[r2SCAN+rVV10] NaSrYBr₆ (P-31c): m* of holes parallel to the (001) plane = 5.2 mₑ, mh* (∥ c) = 0.83 mₑ
[r2SCAN] RuW₂Se₄ (P-1): effective hole mass along a direction tilted 8° from the c axis = 0.66 mₑ, effective hole mass at 13 degrees from the direction perpendicular to the a–c plane = 0.92 mₑ, hole effective mass at 8° from the normal to the bc plane = 1.6 mₑ
[r2SCAN] Li₂GdTmF₈ (I-4): m* of holes parallel to the (001) plane = 22 mₑ, mh* (∥ c) = 20 mₑ
[r2SCAN+rVV10] LaBrClF (R3m): m* of holes parallel to the (001) plane = 3.1 mₑ, mh* (∥ c) = 0.71 mₑ